1. AlFeLa$_2$O$_6$ [R$\bar{3}$]: r2SCAN+U energy of formation -3.26 eV/atom